Task: estimate the PBEsol result for ordered HgTe0.75Se0.25 (P-43m).
Answer: cell length a 6.426 Å